Computed values

| compound | space group | system | functional | remark | result |
|---|---|---|---|---|---|
| SF6 adsorbed on bare Ir(111) | - | coverage 0.98 per nm², intact | r2SCAN+rVV10 | this method missed its lab check; at best metastable, as a reacted form is lower in r2SCAN+rVV10 | energy of adsorption, negative when adsorption is favorable -0.31 eV |
| bare RuAl(110) surface | - | C atom (in C8H10O2Ru; bonded to 3 C and Ru; one of 2 alike) of reacted tricarbonyl(2,3-dimethylbutadiene)ruthenium (split into C8H10O2Ru (on Al and Ru) and CO (on Ru)), coverage 1.00 per nm² | PBEsol ΔSCF on r2SCAN+rVV10 geometries | its lab check passed, but had no case like this; other products may be lower; a charge-transfer final state, so the main line may lie higher | C 1s core-electron binding energy (CEBE) from EF on a scale anchored to one measured line 284.49 eV |
| solid Ga(C3H9As)Br3 (C3H9As has SMILES C[As](C)C) | - | molecular crystal, space group P21/m, 2 formula units per primitive cell | rev-vdW-DF2 | this method missed its lab check on differences between like compounds; melting and decomposition are ignored; this method overstates metal-organics' vapor pressures, on average over tenfold; this functional's sublimation energies depend on the pseudopotentials | log₁₀(P_sat/Pa) at 25 °C -3.5; log₁₀(P_sat/Pa) at 100 °C 0.4; log₁₀(P_sat/Pa) at 150 °C 2.2; log₁₀(P_sat/Pa) at 200 °C 3.6; temperature giving 1 Torr saturation vapor pressure over the solid 421 K |
| gas-phase dissociative ionization e⁻ + AlH2(NHtBu) → AlH(NHtBu) + H⁺ + 2 e⁻ | - | - | ωB97M-V//ωB97X-D3(BJ) | not checked against measurements | thermochemical threshold Eth(0 K) 17.17 eV |
| In2O3 (cubic, Ia-3) with a substitutional Si content of 9.5×10²⁰/cm³ (3.12% of In lattice sites) | - | periodic array of neutral dopants, site beside 6 O, at the undoped r2SCAN lattice, site symmetry -3, no spin-orbit coupling | TASK on r2SCAN geometries | not checked against measurements; another form is close in energy, and other methods may prefer it | number of conduction electrons per impurity atom 1 |
| amorphous Si2N2O | - | reaction Si-O + H2 → Si-H + H-O of one molecule with one Si-O bond, at one 1.65 Å bond picked as typical, with the attacked Si bonded to 1 O and 3 N, and the leaving O to 2 Si at an angle of 115° to the bond | r2SCAN on r2SCAN+rVV10 geometries | the same calculation in r2SCAN+rVV10 missed its lab check on reaction energies; a learned potential made the glass; other bonds change too | product-state energy with the free molecule plus empty glass as the zero of energy (negative = more stable) 2.34 eV |
| Al on Si's site in a stack of amorphous SiO2 between Ru(0001) electrodes with 1.1 more O per nm² | - | 5.0 Å from the electrode's outer plane at interface 1, in the amorphous SiO2, at a site bonded to 4 O, 10.5×10¹³ per cm² | r2SCAN meta-GGA | one site in one model; includes another atom's leaving its site | defect-induced gain in Bader electrons of the electrode -0.64; net Bader charge of the Al atom 2.58 e; minimum bond length at the Al atom (Al–O bond) 1.68 Å |
| Si-N cleavage reaction in the SiN_x wet etch by aqueous HCl (model cluster Si(NH2)3-NH2) | - | 3 further explicit waters, etchant at 1 mol/L, its parts already together, direct path with no adduct | DLPNO-CCSD(T)/CBS//B3LYP-D4 plus ωB97M-V/SMD solvation | this method missed its lab check; the change with temperature is unreliable; a lower path may exist; ωB97M-V's Si-N barriers are far below those from measured etch rates | log10 of the pseudo-first-order Eyring rate constant per bond in s⁻¹ at 80 °C and 1 mol/L preassociated etchant 5.7 |
| orthorhombic dinickel silicide | #62 | F bound to the Si vacancy, F next to 10 Ni | r2SCAN meta-GGA | - | Bader charge on F -0.75 e; volume of the F atom's Bader basin 9.1 Å³ |
| Hf0.5Zr0.5O2 in the tetragonal P42/nmc phase | - | clamped to the polar phase's (111) plane at +1% biaxial strain, in its own lowest orientation, one quasi-random Hf16Zr16O64 cell | DFT-LDA | not checked against measurements | average ion-clamped dielectric constant ε∞ 5.38 |
| La2O3 (bulk) | P-3m1 | etch reaction 1/2 La2O3(s) + 3 HCl(g) + PEt3(g) → LaCl3(PEt3)(g) + 1.5 H2O(g) | r2SCAN+rVV10 | - | overall reaction energy per removed atom -0.84 eV |
| a-Al2O3 with OH coverage of 7.2 nm⁻² | - | N atom (bonded to 2 C and Si; one of 2 alike) of intact adsorbed SiH(NMe2)3, coverage 0.90 per nm² | r2SCAN ΔSCF on r2SCAN+rVV10 geometries | not checked against measurements; one small patch, and a learned potential made the glass; the surface is metastable, as it has a lower form | ΔEB(N 1s) relative to gas-phase 3DMAS (N bound to 2 C and Si) 0.66 eV; initial-state contribution to the N 1s core-level shift relative to N bonded to 2 C and Si in gas-phase SiH(NMe2)3 1.40 eV; final-state (screening) part of the N 1s shift (relative to N bonded to 2 C and Si in gaseous SiH(NMe2)3) -0.74 eV |
| amorphous In-Ga-Zn oxide (In:Ga:Zn = 2:1:1) | - | In atom (with a share of the trapped electrons; neighbours O at 2.12, 2.19, 2.26 and 2.32 Å; nearest metal Ga at 2.67 Å; 1.79 Å from the defect) at an O vacancy (charge 0; the missing O was bonded to 3 In and 1 Ga; nearest metals In at 1.8 Å, Ga at 1.9 Å, In at 2.6 Å, In at 3.4 Å and In at 3.6 Å) | HSE06 on r2SCAN geometries | such values missed their lab check, which had only other elements; a learned potential made the glass | ¹¹⁵In NQCC (C_Q) 334 MHz; quadrupole asymmetry parameter η 0.71 |
| AlH3(N(CH3)3) adsorbate on Ni(111) | - | - | optB88-vdW//rev-vdW-DF2 | the same calculation in rev-vdW-DF2 missed its lab check | Ead (negative = bound) -2.79 eV; formation energy taking Al(s), CH4(g), NH3(g) and H2(g) as the reference states -0.41 eV |
| interstitial H2O (molecular or as 2 OH) in a-In-Ga-Zn-O with In:Ga:Zn = 2:3:1 | - | at a site beside a void where it rests at charge 0 as two hydroxyls, with O bonded to In at 2.09 Å, In at 2.21 Å, and O bonded to Zn at 1.94 Å, In at 2.14 Å, Fermi level at the conduction band minimum, against water vapour | DD-PBE0 | a learned potential made the glass; not checked against measurements, and a related check on crystals missed; without dispersion; one site in one model | formation energy of the defect in the 0 charge state -0.77 eV |
| Sn-substitutional Se in freestanding ML 1T-SnSe2 | - | - | dielectric-dependent range-separated hybrid r2SCAN | the defect holds the carrier little better than the perfect sheet does; one charge is never the lowest in HSE06 (negative U); such values missed their lab check | (+1/0) defect level above the top of the valence band 0.06 eV; (+1/0) defect level below the bottom of the conduction band 2.30 eV; vacuum-aligned ε(+1/0) -6.98 eV |
| amorphous TiO2 with 4.1×10¹⁴ OH/cm² | - | reaction Ru(EtCp)2 → Ru(EtCp)* + EtCp* (Ru(EtCp)2 = bis(ethylcyclopentadienyl)ruthenium), 1.46 nm² cell | rev-vdW-DF2//r2SCAN+rVV10 | r2SCAN+rVV10 missed its lab check on barriers; a higher saddle may lie on the way; one patch of a glass that a learned potential made; the saddle covers only part of the step; the saddle may be that of another motion | activation barrier relative to the adsorbed state 3.10 eV; ETS relative to the separated reactants 2.01 eV |
| the gas-phase ion-pair formation e⁻ + W(CO)4(N2) → W(CO)4⁻ + N2⁺ + e⁻ | - | - | r2SCAN-D4//ωB97X-D3(BJ) | not checked against measurements | thermochemical threshold Eth(0 K) 14.58 eV |
| perovskite cell of 8 CaTiO3 units with 6 of its titanium atoms replaced by hafnium | - | one quasi-random cell, stress-free, space group P1, pseudocubic axes a ≤ b ≤ c | PBEsol on r2SCAN+rVV10 geometries | this method missed its lab check | ε∞ along a 4.73; ion-clamped dielectric constant along b 4.79; optical dielectric constant along the c axis 4.68 |
| slab model of the orthorhombic Pca21 ZrO2 (001) surface (free-standing, 6 cation layers) | - | polar axis c, at +3% biaxial strain, bare, faces named by its polarization as cut | HSE06 on r2SCAN+rVV10 geometries | not checked against measurements; the film left that phase as it relaxed, and what it became depends on the search; the k-mesh can miss a band edge | ionization potential of the positively poled surface 8.31 eV; ionisation potential at the negatively polarised face 8.32 eV; electron affinity (EA) on the face with positive polarisation charge 3.32 eV; electron affinity (negative polarization face) 3.33 eV; calculated energy band gap (counting any surface states) 4.99 eV |
| amorphous Ga-Zn oxide (Ga:Zn = 1:5) | - | Zn atom (bonded to 4 O; to 3 O without the defect; 2.75 Å from the defect) at an O vacancy (charge +2; the missing O was bonded to 4 Zn; nearest metals Zn at 1.9 Å, Zn at 2.4 Å, Zn at 2.7 Å, Zn at 2.8 Å and Ga at 3.1 Å) | r2SCAN meta-GGA | such values missed their lab check; a learned potential made the glass; includes a lasting rearrangement of the glass | ⁶⁷Zn NMR quadrupolar coupling parameter C_Q 35.2 MHz; quadrupole asymmetry parameter η 0.60 |
| HfCp(NMe2)3 adsorbed on AlN(0001), with NH2 on three in four of the top Al atoms and NH3 on the rest | - | coverage 1.00 per nm², intact | RPBE-D3//r2SCAN+rVV10 | not checked against measurements; the slab has an unscreened polarization field | energy of adsorption, negative when adsorption is favorable -0.78 eV |
| pair of neutral Ti and Os atoms in vacuum | - | lowest electronic state found, head-on collision, by centre-of-mass energy | scalar-relativistic MP2 | not checked against measurements; lacks spin-orbit coupling, which matters here; far from CCSD(T), as second order isn't enough | closest-approach distance at 1 eV 1.441 Å; closest-approach distance at 3 eV 1.417 Å; closest-approach distance at 10 eV 1.349 Å; closest-approach distance at 30 eV 1.230 Å |
| interstitial O in the Rh(111) subsurface | - | the most weakly bound atom of an adsorbed layer of 10.6 O atoms/nm² (6 per cell), with the others left on the surface, most stable site up to 2.15 Å deep | BEEF-vdW on rescaled rev-vdW-DF2 geometries | the same calculation in rev-vdW-DF2 missed its lab check on pure metals | energy referenced to oxygen adsorbed on the surface 1.53 eV |